RhSi (space group Pnma), Pt-on-Si substitution by r²SCAN (remark: not checked against measurements) → formation energy relative to the most stable Pt site in the extreme Rh-rich limit, where a native defect has zero formation energy 0.00 eV, formation energy relative to the most stable Pt site in the extreme Si-rich limit, where a native defect has zero formation energy 5.79 eV, formation energy above that of the most favorable Pt site, for chemical potentials at the middle of their allowed range 2.69 eV
bare Ru(0001), reaction Ru(dmbd)(CO)3 → Ru(dmbd)(CO)2* + CO* (Ru(dmbd)(CO)3 = tricarbonyl(2,3-dimethylbutadiene)ruthenium) at a full inhibitor layer of ethanol (bound by EtOH → C2H5O* + ½ H2; 5.7 per nm²), less one molecule per cell,, 1.57 nm² cell, gas at 10 Pa by transition-state theory on r2SCAN+rVV10 (remark: not checked against measurements; from a constrained structure, not a true saddle; the inhibitors move aside, over an unknown barrier; the rate leaves out the wait in a deeper state, so may be far too fast; the top may be a constrained point on the way into the layer; with estimated vibrations) → log10 of the first-order pre-exponential factor for reaction of the adsorbed species in s⁻¹ at 250 °C 12.1, log10 of the surface reaction rate constant relative to the adsorbed state, k in s⁻¹, T = 250 °C 1.2
amorphous Si3N4 film surface with NH2 and NH site densities of 4.3 and 4.3 nm⁻², respectively, RuO4 adsorbed on a full inhibitor layer of methanesulfonic acid (bound by MeSO3H + NH2* → CH3SO3* + NH3; 3.4 per nm²), less one molecule per cell,, simulation cell cross-section 1.16 nm² by transition-state theory on rev-vdW-DF2//r2SCAN+rVV10 (remark: not checked against measurements; one patch of a glass that a learned potential made; the slab has a lower form; with estimated vibrations) → Arrhenius parameter E_a of molecular desorption at 250 °C 0.46 eV, log10(k_des/s⁻¹) for molecular desorption at 150 °C 9.9, log10(k_des/s⁻¹) for molecular desorption at 250 °C 10.9, log10(k_des/s⁻¹) for molecular desorption at 350 °C 11.6
elementary step Co(CH3C(O)CHC(CH2)O)_ad → Co_ad + CH3C(O)CHC(CH2)O_ad on silicon-terminated CoSi2(111) by optB88-vdW//rev-vdW-DF2 (remark: this method puts whole depositions too far uphill) → reaction energy at infinite separation of the adsorbed species -0.31 eV
distorted form of the adsorbate-free c-TaN(100) surface, F atom (bonded to Ta of the surface; one of 2 alike) of reacted octafluorocyclobutane (split into C4F6 (on Ta) and 2 × F (on Ta)), θ = 0.65 nm⁻² by r2SCAN ΔSCF on r2SCAN+rVV10 geometries (remark: its lab check passed, but had no case like this; the thin slab distorts; the surface is metastable, as it has a lower form; the slab is probably too thin, so it may be 0.4 eV off; other products may be lower) → F 1s binding energy (referenced to the Fermi level, calibrated to one measured line) 684.40 eV
gas-phase dissociative ionization e⁻ + EtNH2 → NH2CH2CH2⁺ (rearranged) + H + 2 e⁻, parent molecule: ethylamine by r2SCAN-D4//ωB97X-D3(BJ) → thermochemical threshold E_th(0 K) 9.43 eV
Zn-doped, O-deficient anatase TiO2 (1 Zn_Ti + 1 V_O in 12 f.u.), lowest-energy config. found, stress = 0, SG Cm by r2SCAN+rVV10 (remark: not checked against measurements) → calculated VBM–CBM gap 2.87 eV
formation of C5H5* and SiH* from cyclo[CH(SiH)CHCHCHCH]* on IrSi(011) with Si termination (lattice constants b < a < c) by harmonic transition-state theory on rev-vdW-DF2 (remark: this method missed its lab check on barriers; the saddle has no imaginary mode on a rigid slab) → log₁₀ of the forward rate constant k_f (s⁻¹) at 200 °C 8.1, log₁₀ of the forward rate constant k_f (s⁻¹) at 300 °C 9.0, log₁₀ of the forward rate constant k_f (s⁻¹) at 400 °C 9.6, log₁₀(k_−1/s⁻¹), reverse step, per site with θ = 1 for each reacting adsorbate, T = 300 °C 11.5
reaction Ru(C6H6)(chd)(g) + SiCl4(g) + H2(g) → RuSi(s) + 2 C6H6(g) + 4 HCl(g), chd: 1,3-cyclohexadiene by rev-vdW-DF2 (remark: this method missed its lab check, putting depositions too far uphill) → electronic energy change of the reaction, ΔE 0.73 eV, reaction free energy at 200 °C with each gas at 1 bar -1.60 eV, reaction free energy at 300 °C with each gas at 1 bar -2.04 eV, reaction free energy at 400 °C with each gas at 1 bar -2.47 eV
gas-phase dissociative ionization e⁻ + InMe(vinyl) → In(vinyl) + CH3⁺ + 2 e⁻ by PBE0-D3(BJ)//ωB97X-D3(BJ) (remark: not checked against measurements) → thermochemical threshold E_th(0 K) 11.08 eV
amorphous HfSiO4, one N2 molecule by rev-vdW-DF2 on r2SCAN+rVV10 geometries (remark: not checked against measurements; a learned potential made the glass) → E_sol (most stable site, vs. free gas, < 0 if bound, median of 5 cells) -0.26 eV
two-atom system of uncharged Ca and Ge in free space, lowest-lying state found, measured from the free-atom dissociation limit by scalar-relativistic r2SCAN (remark: not checked against measurements) → E_int at R = 0.5 Å 1178.5 eV, E_int at R = 0.6 Å 638.3 eV, E_int at R = 0.7 Å 379.0 eV, E_int at R = 0.8 Å 241.6 eV, E_int at R = 0.9 Å 159.6 eV, E_int at R = 1 Å 105.2 eV
detachment of the CCHCHCHCH ring from Ir(cyclo[CCHCHCHCH])(CH2CHCHCH2)* on Ir(211), with the ring and Ir(CH2CHCHCH2) both remaining adsorbed by optB88-vdW//rev-vdW-DF2 (remark: this method puts whole depositions too far uphill) → reaction energy at infinite separation of the adsorbed species 0.20 eV
Au (space group Fm-3m), Co on Au's site by RPBE (remark: the same calculation in PBEsol missed its lab check) → trace of the relaxation volume tensor -4.9 Å³, rate of change of formation energy with (111) in-plane biaxial tensile strain 21 meV/%, strain derivative of the defect formation energy under uniaxial tension along [100] 3 meV/%
the reaction MoO(NH)Cl* → MoONCl* + H* on Mo/N-terminated β-Mo2N(001) by harmonic transition-state theory on r2SCAN+rVV10//rev-vdW-DF2 (remark: the same calculation in rev-vdW-DF2 missed its lab check on barriers) → log₁₀ of the forward rate constant k_f (s⁻¹) at 200 °C 4.1, log₁₀ of the forward rate constant k_f (s⁻¹) at 300 °C 5.7, log₁₀ of the forward rate constant k_f (s⁻¹) at 400 °C 6.8, log₁₀(k_−1/s⁻¹), reverse step, per site with θ = 1 for each reacting adsorbate, T = 300 °C 2.1
amorphous InGaZnO4, Ga atom (neighbours O at 1.83, 1.84 and 1.86 Å; H at 1.60 Å; nearest metal Zn at 2.87 Å; 1.6 Å from the defect) at an O vacancy holding one H (charge +1; as H on metal; the missing O was bonded to 1 In, 1 Ga and 1 Zn; nearest metals Ga at 1.7 Å, Zn at 2.1 Å, In at 2.3 Å, Zn at 2.8 Å and Zn at 3.0 Å) by LAK ΔSCF on r2SCAN geometries (remark: not checked against measurements; a learned potential made the glass; without the cell's charged background, about 0.2 eV higher per unit of positive charge) → Ga 2p BE shift vs. mean Ga BE of the defect-free film 0.09 eV
short-circuited Pt(001)/PbTiO3(001)/Pt(001) capacitor with a tetragonal P4mm film, 17 cation planes thick, ending in TiO2, fcc Pt strained to fit the film, abrupt single-domain model, with Hf in place of all the outermost cations at its top interface, polarized away from the top interface by PBEsol on r2SCAN+rVV10 geometries (remark: the same calculation in HSE06 missed its lab check) → φ_Bn at the interface where P points from the electrode into the film 0.43 eV, electron barrier height for polarization directed toward the interface 0.34 eV, p-type Schottky barrier with polarisation pointing away from the interface 1.27 eV, p-type SBH (polarization into the interface) 1.36 eV
amorphous TiO2 with 4.1 OH per nm², reaction O-H* + Hf(OtBu)4 → O-Hf(OtBu)3* + tBuOH (Hf(OtBu)4 = tetrakis(tert-butoxo)hafnium), 1.46 nm² cell, gas at 10 Pa by transition-state theory on r2SCAN+rVV10 (remark: this method missed its lab check on sticking probabilities; an upper limit; crowded by its periodic images; no saddle was found; one patch of a glass that a learned potential made; the path is probably at a poor site) → log10 of the net rate per site in s⁻¹ at 150 °C, ignoring competing reactions 4.0, log10 of the net rate per site in s⁻¹ at 250 °C, ignoring competing reactions 4.0, log10 of the net rate per site in s⁻¹ at 350 °C, ignoring competing reactions 4.0, log10 of the net rate per site in s⁻¹ at 450 °C, ignoring competing reactions 4.0
2×1-reconstructed Si(001) with rebonded SB steps, otherwise H-terminated, reaction Cl* + H* → HCl(g) (recombinative desorption) at the two atoms of the upper terrace's last dimer (Si-Cl and Si-H), periodic surface cell, 4.73 nm² by HSE06-D3(BJ)//r2SCAN+rVV10 with a CCSD(T) cluster correction (remark: not checked against measurements; a bare dimer is flat rather than buckled in some state) → reaction energy to the adsorbed products, before desorption 2.67 eV
amorphous In-Ga-O with In:Ga = 1:1, O atom (bonded to 2 In and 1 Ga; 3.80 Å from the defect) at interstitial H (charge -1; as H on metal; nearest metals Ga at 1.6 Å, Ga at 2.0 Å, Ga at 2.8 Å, In at 3.2 Å and In at 3.2 Å) by HSE06 on r2SCAN geometries (remark: such values missed their lab check; a learned potential made the glass; usually not the lowest form at this charge) → ¹⁷O NMR quadrupolar coupling parameter C_Q 5.19 MHz
near-interface oxygen vacancy in a-Al2O3/a-In3GaZn2O8, 6.6 Å into the amorphous In3GaZn2O8 from interface 2, total charge 0, reaction: the O vacancy + H2 → 2 H on its cations by RPBE (remark: one path at one site in one model; the H2 is bound to the site; an end point may not be fully relaxed; more than one step, with one saddle converged; not checked against measurements) → transition-state energy relative to the isolated neutral site and gas-phase H2 2.16 eV
amorphous organosilicate dielectric (SiCOH) with a CH2 bridge fraction of 0.25 (model composition Si32C16O48H32), one Kr atom, most favorable site in one cell, center to nearest glass atom 2.74 Å before insertion, shortest contact after insertion 2.86 Å for Kr–H by rev-vdW-DF2 on r2SCAN+rVV10 geometries (remark: not checked against measurements; the glass is a bond-switching model) → E(host + dissolved gas) − E(host) − E(free gas) -0.23 eV
gas-phase ligand-exchange reaction Rh(CH2CHCH2)3 + SiH(CH3)3 → RhH(CH2CHCH2)2 + Si(CH2CHCH2)(CH3)3 by PW6B95-D3(BJ)//ωB97X-D3(BJ) (remark: not checked against measurements) → ΔH_r(T = 298 K) 19.4 kJ/mol
TiN(100) (clean surface), reaction C3H9Si* + H2 → C3H10Si + H* at a full inhibitor layer of chlorotrimethylsilane (bound by SiMe3Cl → SiC3H9* + Cl*; 2.2 per nm²), simulation cell cross-section 1.78 nm² by RPBE//r2SCAN+rVV10 (remark: r2SCAN+rVV10 missed its lab check on layers' densities and losses) → apparent activation energy relative to the separated reactants 0.88 eV, maximum activation energy from any minimum along the reaction path 0.50 eV, final-state energy with products adsorbed, relative to reactants at infinite separation 0.03 eV, ΔE, separated reactants → separated products -0.68 eV, E_des of the gaseous product -0.71 eV